{"compound": "otherwise hydrogen-terminated Si(110) surface", "system": "band of the Si-Cl stretch of Cl bonded to Si (one mode per cell) at the reacting site after the step SnCl4(g) → SnCl3* + Cl* (at two bonded surface atoms (bare Si and bare Si)), 1.3 nm² cell", "method": "rev-vdW-DF2", "remark": "the product may have lower forms", "mean bond length ⟨r⟩ of the stretching bonds [Å]": 2.097}
{"compound": "12-formula-unit rutile TiO2 cell containing 3 B in place of Ti and 1 more in interstitial positions", "system": "lowest arrangement found, stress-free, space group P1", "method": "GGA-PBEsol", "remark": "not checked against measurements; the rutile cell is partly reconstructed; the rutile cell can't hold a distortion that may lower it", "lowest optical phonon frequency at q = 0 (37-atom cell, no non-analytic correction) [1/cm]": 88, "highest zone-centre optical phonon frequency in the 37-atom cell without LO-TO splitting [1/cm]": 1284}
{"compound": "GaP", "space_group": "F-43m, No. 216", "system": "Ga recoil, bonded to 4 P, 144-atom cell at 0 K, kicked about 3° off [111], 3° from pointing at a bonded neighbour, on a line that passes 0.1 Å from the P atom 2.4 Å ahead, one trajectory after a recoil of 14.3 eV", "method": "RPBE on r2SCAN geometries", "remark": "not checked against measurements", "excess potential energy ΔE_pot over the pristine lattice at the trajectory's highest-energy snapshot [eV]": 11.14}
{"compound": "gaseous SiFCl2Br", "system": "name: bromodichlorofluorosilane", "method": "G0W0@ωB97X-D3(BJ)//ωB97X-D3(BJ)", "vertical ionization energy from occupied level 1 (counted from the HOMO, degenerate levels as one) [eV]": 11.7, "vertical ionization energy from occupied level 2 (counted from the HOMO, degenerate levels as one) [eV]": 12.6, "vertical ionization energy from occupied level 3 (counted from the HOMO, degenerate levels as one) [eV]": 13.0, "vertical ionization energy from occupied level 4 (counted from the HOMO, degenerate levels as one) [eV]": 13.5, "vertical ionization energy from occupied level 5 (counted from the HOMO, degenerate levels as one) [eV]": 14.4, "vertical ionization energy from occupied level 6 (counted from the HOMO, degenerate levels as one) [eV]": 14.8}
{"compound": "ferroelectric orthorhombic HfO2", "system": "defect pair of a Ta substitutional on Hf and a Sr substitutional on Hf, charge -2, spin 1/2, about C1 symmetry, nucleus: Hf with 7 O at 2.04 to 2.26 Å, 3.46 Å from the atom with the most spin", "method": "PBEsol on HSE06 geometries", "remark": "the electron may be partly the host's own", "net spin within the atom's Voronoi cell [electrons]": 0.009}
{"compound": "HfC", "space_group": "Fm-3m, No. 225", "system": "Fe diffusion by exchange with a vacancy, on Hf's site, paired with a vacancy of Hf", "method": "PBEsol on r2SCAN geometries", "remark": "not checked against measurements", "binding energy of the solute–vacancy pair (positive values mean binding) [eV]": 1.27}
{"compound": "RuAl", "space_group": "Pm-3m", "system": "Hf migration by the vacancy mechanism, on Al's site, paired with a vacancy of Al", "method": "r²SCAN", "remark": "a structure wasn't relaxed in its final electronic state", "Bader charge on Hf at the saddle point [e]": 1.58, "Hf magnetic moment at the saddle point [Bohr magnetons]": 0.01, "saddle-point relaxation volume [Å³]": 6.8, "d_min(Hf-Ru) at the TS [Å]": 2.46}
{"compound": "monoclinic ZrO2, space group P21/c, doped with sodium (6.25% of cation sites) and containing 4.69% compensating oxygen vacancies", "system": "stress-free, one quasi-random Zr30Na2O61 cell", "method": "DFT-LDA", "remark": "not checked against measurements", "pseudocubic short-axis length [Å]": 5.103, "intermediate-length cell edge in the pseudocubic setting [Å]": 5.166, "longest pseudocubic axis [Å]": 5.267}